First-principles data

When tetragonal La-Pt-Al compound LaPtAl<sub>5</sub> in P4/mmm is calculated with r2SCAN, the n(Al 3p) per atom summed over filled states is 2.0 and the centre of gravity of the occupied Al 3p states with respect to the Fermi energy is -3.57 eV. We ran r2SCAN on La2TiPdAs2O2 in P-4m2 and found that its n(Pd 4d) per atom summed over filled states is 9.3, its occupied Pd 4d band centre relative to the VBM is -3.35 eV, its n(As 4s) per atom summed over filled states is 1.6, its occupied As 4s band centre relative to the VBM is -11.24 eV, its n(As 4p) per atom summed over filled states is 3.9 and its occupied As 4p band centre relative to the VBM is -3.13 eV. We ran r2SCAN on orthorhombic Zr<sub>5</sub>Si<sub>2</sub>Bi<sub>2</sub> in Cmce and found that its n(Bi 6p) per atom summed over filled states is 3.6 and its centre of gravity of the occupied Bi 6p states with respect to the Fermi energy is -3.16 eV. When monoclinic Y<sub>3</sub>LiSi<sub>2</sub>O<sub>8</sub>F<sub>2</sub> in C2/c is calculated with r2SCAN, the n(F 2p) per atom summed over filled states is 5.6 and the occupied F 2p band centre relative to the VBM is -3.29 eV. We ran r2SCAN on triclinic FeP<sub>3</sub> (iron phosphide) in P-1 and found that its n(Fe 3d) per atom summed over filled states is 7.1, its occupied Fe 3d band centre relative to the VBM is -1.73 eV, its n(P 3p) per atom summed over filled states is 3.4 and its occupied P 3p band centre relative to the VBM is -4.47 eV. We ran r2SCAN on Sr2Ni12Ge7 in P-6 and found that its n(Ni 3d) per atom summed over filled states is 8.9, its centre of gravity of the occupied Ni 3d states with respect to the Fermi energy is -1.99 eV, its n(Ge 4s) per atom summed over filled states is 1.5, its centre of gravity of the occupied Ge 4s states with respect to the Fermi energy is -9.35 eV, its n(Ge 4p) per atom summed over filled states is 3.2 and its centre of gravity of the occupied Ge 4p states with respect to the Fermi energy is -3.80 eV. We ran r2SCAN on tetragonal Zr-Ru-Zn compound Zr<sub>4</sub>RuZn<sub>3</sub> in P4/mmm and found that its n(Zr 4d) per atom summed over filled states is 3.4, its centre of gravity of the occupied Zr 4d states with respect to the Fermi energy is -2.06 eV, its n(Ru 4d) per atom summed over filled states is 7.4, its centre of gravity of the occupied Ru 4d states with respect to the Fermi energy is -2.88 eV, its n(Zn 3d) per atom summed over filled states is 9.9 and its centre of gravity of the occupied Zn 3d states with respect to the Fermi energy is -7.37 eV. When CaIr2Si2 in I4/mmm is calculated with r2SCAN, the n(Ir 5d) per atom summed over filled states is 8.2, the centre of gravity of the occupied Ir 5d states with respect to the Fermi energy is -3.62 eV, the n(Si 3p) per atom summed over filled states is 3.0 and the centre of gravity of the occupied Si 3p states with respect to the Fermi energy is -4.34 eV. We ran r2SCAN on monoclinic RbLuBeF<sub>6</sub> (rubidium lutetium beryllium fluoride) in P2<sub>1</sub>/m and found that its n(F 2p) per atom summed over filled states is 5.6 and its occupied F 2p band centre relative to the VBM is -1.96 eV. When orthorhombic Sc-Mn-Zn compound Sc<sub>6</sub>Mn<sub>2</sub>Zn in Immm is calculated with r2SCAN, the n(Sc 3d) per atom summed over filled states is 1.9, the centre of gravity of the occupied Sc 3d states with respect to the Fermi energy is -1.16 eV, the n(Mn 3d) per atom summed over filled states is 5.8, the centre of gravity of the occupied Mn 3d states with respect to the Fermi energy is -2.52 eV, the n(Zn 3d) per atom summed over filled states is 9.9 and the centre of gravity of the occupied Zn 3d states with respect to the Fermi energy is -6.95 eV. When monoclinic C<sub>18</sub>H<sub>20</sub> in P2<sub>1</sub>/c is calculated with r2SCAN+rVV10, the n(C 2p) per atom summed over filled states is 3.2, the occupied C 2p band centre relative to the VBM is -4.41 eV, the n(H 1s) per atom summed over filled states is 0.7 and the occupied H 1s band centre relative to the VBM is -4.69 eV. We ran r2SCAN on tetragonal RaLa<sub>2</sub>PdO<sub>5</sub> (radium lanthanum palladium oxide) in P4/mbm and found that its n(La 5d) per atom summed over filled states is 1.2, its occupied La 5d band centre relative to the VBM is -2.67 eV, its n(La 4f) per atom summed over filled states is 0.2, its occupied La 4f band centre relative to the VBM is -1.72 eV, its n(Pd 4d) per atom summed over filled states is 8.5 and its occupied Pd 4d band centre relative to the VBM is -2.16 eV. When monoclinic Tl<sub>3</sub>PrNd<sub>2</sub>Se<sub>6</sub> (thallium praseodymium neodymium selenide) in C2/m is calculated with r2SCAN+rVV10, the n(Tl 6s) per atom summed over filled states is 1.9, the occupied Tl 6s band centre relative to the VBM is -4.80 eV, the n(Tl 6p) per atom summed over filled states is 0.9, the n(Pr 5d) per atom summed over filled states is 1.8, the n(Nd 5d) per atom summed over filled states is 1.8 and the n(Se 4p) per atom summed over filled states is 4.6. When monoclinic Rb<sub>3</sub>Sc<sub>2</sub>PaTe<sub>6</sub> (rubidium scandium protactinium telluride) in C2/m is calculated with r2SCAN+rVV10, the n(Rb 4p) per atom summed over filled states is 6.0, the centre of gravity of the occupied Rb 4p states with respect to the Fermi energy is -12.90 eV, the n(Sc 3d) per atom summed over filled states is 1.7, the centre of gravity of the occupied Sc 3d states with respect to the Fermi energy is -3.14 eV, the n(Pa 6d) per atom summed over filled states is 2.5 and the n(Pa 5f) per atom summed over filled states is 1.9. When Ni2Mn3V(PO4)6 in P1 is calculated with r2SCAN+U, the n(Ni 3d) per atom summed over filled states is 8.2, the occupied Ni 3d band centre relative to the VBM is -3.60 eV, the n(Mn 3d) per atom summed over filled states is 4.8, the occupied Mn 3d band centre relative to the VBM is -4.19 eV, the n(V 3d) per atom summed over filled states is 2.9 and the occupied V 3d band centre relative to the VBM is -3.65 eV. When tetragonal Y-Co-Pd compound Y<sub>3</sub>Co<sub>2</sub>Pd in P4/mmm is calculated with r2SCAN, the n(Y 4d) per atom summed over filled states is 2.2, the centre of gravity of the occupied Y 4d states with respect to the Fermi energy is -1.92 eV, the n(Co 3d) per atom summed over filled states is 7.8, the centre of gravity of the occupied Co 3d states with respect to the Fermi energy is -1.77 eV, the n(Pd 4d) per atom summed over filled states is 9.3 and the centre of gravity of the occupied Pd 4d states with respect to the Fermi energy is -3.44 eV. We ran r2SCAN on orthorhombic BIT in Aea2 and found that its n(Bi 6s) per atom summed over filled states is 1.8, its occupied Bi 6s band centre relative to the VBM is -8.20 eV, its n(Bi 6p) per atom summed over filled states is 1.3, its occupied Bi 6p band centre relative to the VBM is -3.57 eV, its n(Ti 3d) per atom summed over filled states is 2.0 and its occupied Ti 3d band centre relative to the VBM is -3.19 eV. We ran r2SCAN on hexagonal Ba-Au-Al compound Ba<sub>4</sub>Au<sub>9</sub>Al<sub>13</sub> in P-6m2 and found that its n(Ba 5p) per atom summed over filled states is 5.9, its centre of gravity of the occupied Ba 5p states with respect to the Fermi energy is -13.26 eV, its n(Au 5d) per atom summed over filled states is 9.6, its centre of gravity of the occupied Au 5d states with respect to the Fermi energy is -5.48 eV, its n(Al 3p) per atom summed over filled states is 2.4 and its centre of gravity of the occupied Al 3p states with respect to the Fermi energy is -3.33 eV. When trigonal Ti<sub>6</sub>Sn<sub>2</sub>C (titanium tin carbide) in P-3m1 is calculated with r2SCAN, the n(C 2p) per atom summed over filled states is 3.4 and the centre of gravity of the occupied C 2p states with respect to the Fermi energy is -3.82 eV. When monoclinic manganese silicide in P2<sub>1</sub>/c is calculated with r2SCAN, the n(Mn 3d) per atom summed over filled states is 6.0, the centre of gravity of the occupied Mn 3d states with respect to the Fermi energy is -2.18 eV, the n(Si 3p) per atom summed over filled states is 2.9 and the centre of gravity of the occupied Si 3p states with respect to the Fermi energy is -4.65 eV. When RhPSe in Pca21 is calculated with r2SCAN, the n(Rh 4d) per atom summed over filled states is 8.2, the occupied Rh 4d band centre relative to the VBM is -2.66 eV, the n(P 3p) per atom summed over filled states is 3.3, the occupied P 3p band centre relative to the VBM is -3.65 eV, the n(Se 4p) per atom summed over filled states is 4.3 and the occupied Se 4p band centre relative to the VBM is -3.69 eV. When tetragonal Pd<sub>4</sub>Sr<sub>2</sub>GeSb<sub>3</sub> in P-4m2 is calculated with r2SCAN, the n(Pd 4d) per atom summed over filled states is 9.4, the centre of gravity of the occupied Pd 4d states with respect to the Fermi energy is -3.32 eV, the n(Ge 4s) per atom summed over filled states is 1.7, the centre of gravity of the occupied Ge 4s states with respect to the Fermi energy is -8.11 eV, the n(Ge 4p) per atom summed over filled states is 2.9 and the centre of gravity of the occupied Ge 4p states with respect to the Fermi energy is -2.94 eV. We ran r2SCAN on orthorhombic Cu-Al compound CuAl in Cmcm and found that its n(Cu 3d) per atom summed over filled states is 9.7, its centre of gravity of the occupied Cu 3d states with respect to the Fermi energy is -3.99 eV, its n(Al 3p) per atom summed over filled states is 2.5 and its centre of gravity of the occupied Al 3p states with respect to the Fermi energy is -4.32 eV. We ran r2SCAN on tetragonal Zr-Au-Sn compound ZrAuSn<sub>2</sub> in P4/mmm and found that its n(Sn 5p) per atom summed over filled states is 2.7 and its centre of gravity of the occupied Sn 5p states with respect to the Fermi energy is -3.81 eV. When Ba3NiSn4 in Pmmn is calculated with r2SCAN, the n(Sn 5p) per atom summed over filled states is 3.2 and the centre of gravity of the occupied Sn 5p states with respect to the Fermi energy is -2.35 eV. We ran r2SCAN+U on monoclinic In<sub>3</sub>NpCl<sub>6</sub> (indium neptunium chloride) in P2<sub>1</sub>/c and found that its n(Cl 3p) per atom summed over filled states is 5.4 and its occupied Cl 3p band centre relative to the VBM is -3.30 eV. We ran r2SCAN on orthorhombic Sc-Pd-Ga compound ScPd<sub>3</sub>Ga in Cmcm and found that its n(Sc 3d) per atom summed over filled states is 1.7, its centre of gravity of the occupied Sc 3d states with respect to the Fermi energy is -2.90 eV, its n(Pd 4d) per atom summed over filled states is 9.3, its centre of gravity of the occupied Pd 4d states with respect to the Fermi energy is -3.21 eV, its n(Ga 4s) per atom summed over filled states is 1.2 and its centre of gravity of the occupied Ga 4s states with respect to the Fermi energy is -6.98 eV. We ran r2SCAN+U on triclinic Cu<sub>3</sub>ZnW<sub>4</sub>O<sub>16</sub> (copper zinc tungsten oxide) in P1 and found that its n(O 2p) per atom summed over filled states is 4.9 and its occupied O 2p band centre relative to the VBM is -2.95 eV. We ran r2SCAN on Mg8Cu2Al4Si7 in Pm and found that its n(Cu 3d) per atom summed over filled states is 9.7, its centre of gravity of the occupied Cu 3d states with respect to the Fermi energy is -4.44 eV, its n(Al 3p) per atom summed over filled states is 2.1, its centre of gravity of the occupied Al 3p states with respect to the Fermi energy is -4.93 eV, its n(Si 3p) per atom summed over filled states is 3.8 and its centre of gravity of the occupied Si 3p states with respect to the Fermi energy is -3.10 eV. We ran r2SCAN on orthorhombic Pd<sub>6</sub>Cu<sub>5</sub>Ge (palladium copper germanide) in Cmmm and found that its n(Ge 4p) per atom summed over filled states is 2.7 and its centre of gravity of the occupied Ge 4p states with respect to the Fermi energy is -4.74 eV. We ran r2SCAN+rVV10 on triclinic C<sub>2</sub>H<sub>8</sub>ClN<sub>5</sub>O in P-1 and found that its n(C 2p) per atom summed over filled states is 2.2, its occupied C 2p band centre relative to the VBM is -6.36 eV, its n(H 1s) per atom summed over filled states is 0.5, its occupied H 1s band centre relative to the VBM is -7.48 eV, its n(O 2p) per atom summed over filled states is 5.0 and its occupied O 2p band centre relative to the VBM is -4.11 eV. When monoclinic Zr-Ni-Ga compound Zr<sub>4</sub>Ni<sub>2</sub>Ga<sub>5</sub> in P2/m is calculated with r2SCAN, the n(Zr 4d) per atom summed over filled states is 3.1, the centre of gravity of the occupied Zr 4d states with respect to the Fermi energy is -2.24 eV, the n(Ni 3d) per atom summed over filled states is 8.8, the centre of gravity of the occupied Ni 3d states with respect to the Fermi energy is -2.47 eV, the n(Ga 4s) per atom summed over filled states is 1.1 and the centre of gravity of the occupied Ga 4s states with respect to the Fermi energy is -6.62 eV.